rhombohedral RbYIn₂Br₆ in R3 was studied in r²SCAN, where its hole effective mass (harmonic mean over directions) equals 1.430 m₀.
Within r²SCAN, thortveitite-type In₂Ge₂O₇ is found to have a hole effective mass (harmonic mean over directions) of 1.366 m₀.
ilmenite-type ZnTiO₃ in R3̄ (+0.5% uniaxial strain along [0001]) was studied in revTPSS, where its hole effective mass (harmonic mean over directions) equals 1.402 m₀.
Within MVS, monoclinic Au₂CdSiS₃Se in Cm is found to have a hole effective mass (harmonic mean over directions) of 0.499 m₀ and a median of the optical transition energies of 5.798 eV.